Calculated properties

crystal	space group	case	method	remark	result
L21 SnPd2Y	-	pressure: 2.5 GPa	PBEsol	-	density of states N(E) averaged over approximately EF ± 0.2 eV 0.510 states/eV per atom; mean carrier speed at the Fermi energy 5.091 10⁵ m/s; direction-averaged Drude plasma frequency 4.383 eV; ⟨ρλ⟩ (orientational average) 14.38 10⁻¹⁶ Ω m²
RuZr2Si2	P4/mbm, tetragonal	-	mBEEF	-	density of states N(E) averaged over approximately EF ± 0.2 eV 0.329 states/eV per atom
Pt5InAl4	P4/mmm	on the lattice of Rh5InAl4	optB86b-vdW	-	density of states N(E) averaged over approximately EF ± 0.2 eV 0.305 states/eV per atom
γ′-Co3Ti	-	under biaxial strain of -3.6% in the (111) plane	r2SCAN	doubtful	density of states N(E) averaged over approximately EF ± 0.2 eV 0.796 states/eV per atom; mean carrier speed at the Fermi energy 2.935 10⁵ m/s; spin polarization near the Fermi level -91.29 %; highest spin magnetic moment among all atomic sites 1.238 Bohr magnetons; strain energy 46.00 meV/atom; mean in-plane normal stress in the tension-positive convention -19.10 GPa
PtNi3	R-3m	+4.5% shear strain between [1-100] and [0001]	r2SCAN	-	density of states N(E) averaged over approximately EF ± 0.2 eV 0.929 states/eV per atom; mean carrier speed at the Fermi energy 3.685 10⁵ m/s; spin polarization near the Fermi level -66.41 %; highest spin magnetic moment among all atomic sites 0.900 Bohr magnetons; strain energy 7.465 meV/atom; shear stress σs 4.441 GPa
GaAgYCa	F-43m, cubic	-	r2SCAN+rVV10	-	density of states N(E) averaged over approximately EF ± 0.2 eV 0.495 states/eV per atom; mean carrier speed at the Fermi energy 5.726 10⁵ m/s; direction-averaged Drude plasma frequency 4.632 eV; ⟨ρλ⟩ (orientational average) 13.65 10⁻¹⁶ Ω m²
ZrIrZnIn	F-43m	+1% uniaxial strain along [110]	AM05	-	density of states N(E) averaged over approximately EF ± 0.2 eV 0.216 states/eV per atom; mean carrier speed at the Fermi energy 2.629 10⁵ m/s
TlTa3	P4/mmm, tetragonal	pressure: 4.5 GPa	PBEsol	-	density of states N(E) averaged over approximately EF ± 0.2 eV 0.518 states/eV per atom; mean carrier speed at the Fermi energy 3.745 10⁵ m/s
FeSi	Pm-3m, cubic	under biaxial strain of +1% in the (111) plane	rev-vdW-DF2	-	density of states N(E) averaged over approximately EF ± 0.2 eV 0.357 states/eV per atom; mean carrier speed at the Fermi energy 1.646 10⁵ m/s; strain energy 2.021 meV/atom; mean in-plane normal stress in the tension-positive convention 3.173 GPa
VSiO2	R-3m, rhombohedral	-	HSE06	doubtful: the run may have ended in a false, metastable or unconverged electronic or spin state	density of states N(E) averaged over approximately EF ± 0.2 eV 0.493 states/eV per atom; mean carrier speed at the Fermi energy 4.488 10⁵ m/s
SnTi2S2Se4	P3m1, trigonal	-	LDA	-	density of states N(E) averaged over approximately EF ± 0.2 eV 0.197 states/eV per atom
Zn2Zr3La2	R3m, rhombohedral	-	MS0	-	density of states N(E) averaged over approximately EF ± 0.2 eV 0.755 states/eV per atom
NiV2	Fmmm, orthorhombic	under biaxial strain of +2% in the (010) plane	HSE06	-	density of states N(E) averaged over approximately EF ± 0.2 eV 0.724 states/eV per atom; mean carrier speed at the Fermi energy 4.369 10⁵ m/s; strain energy 9.392 meV/atom; mean in-plane normal stress in the tension-positive convention 5.823 GPa
TiZnBi	I4/mmm	+5.4% shear strain between [110] and [001]	r2SCAN+SOC	-	density of states N(E) averaged over approximately EF ± 0.2 eV 0.583 states/eV per atom; strain energy 8.437 meV/atom; shear stress σs 2.455 GPa
NbZr3N4	Pm-3m, cubic	at the lattice parameters of Ti3NbN4	vdW-DF-cx	-	density of states N(E) averaged over approximately EF ± 0.2 eV 0.322 states/eV per atom
Ga2In3N4As	R3m, rhombohedral	ε = +2.25% along [0001], all other strain components zero	LDA	-	density of states N(E) averaged over approximately EF ± 0.2 eV 0.040 states/eV per atom
W3MoRh2	Fmm2	-	PBEsol	-	density of states N(E) averaged over approximately EF ± 0.2 eV 0.967 states/eV per atom; Voigt–Reuss–Hill shear modulus 93.85 GPa; Young's modulus (Voigt–Reuss–Hill average) 254.8 GPa; direction-averaged Drude plasma frequency 4.246 eV; ⟨ρλ⟩ (orientational average) 9.210 10⁻¹⁶ Ω m²; νH 0.357
InCuAgSc	F-43m, cubic	under biaxial strain of -2% in the (001) plane	SG4	-	density of states N(E) averaged over approximately EF ± 0.2 eV 0.375 states/eV per atom; mean carrier speed at the Fermi energy 5.845 10⁵ m/s; strain energy 3.711 meV/atom; mean in-plane normal stress in the tension-positive convention -1.421 GPa
AgBrCl	P21/m, monoclinic	uniaxial [010] strain of -1%	GFN1-xTB (tight binding)	doubtful: it relaxed to a cell whose proportions differ from the given one's by over 8%	density of states N(E) averaged over approximately EF ± 0.2 eV 0.772 states/eV per atom; strain energy 0.290 meV/atom; uniaxial stress σ (positive in tension) -0.462 GPa
Sc2ZnSb	Amm2	on the lattice of Y2ZnSb	LDA (VWN)	-	density of states N(E) averaged over approximately EF ± 0.2 eV 0.951 states/eV per atom; mean carrier speed at the Fermi energy 2.634 10⁵ m/s
TaHfCN	Pmma, orthorhombic	-	PBEsol	-	density of states N(E) averaged over approximately EF ± 0.2 eV 0.275 states/eV per atom
Zr3Li	Pmmn, orthorhombic	-	WC	-	density of states N(E) averaged over approximately EF ± 0.2 eV 1.055 states/eV per atom
TaPd2Ni	P4/mmm	-	HSE12s	-	density of states N(E) averaged over approximately EF ± 0.2 eV 0.588 states/eV per atom; spin polarization near the Fermi level 87.39 %; highest spin magnetic moment among all atomic sites 0.595 Bohr magnetons
PdAlO2	P63/mmc	-	LDA	-	density of states N(E) averaged over approximately EF ± 0.2 eV 0.133 states/eV per atom